DFT results

PBEsol run on anhydrite-type NaO4Cl, (001) surface, 10.7 Å slab finished: calculated energy gap = 5.52 eV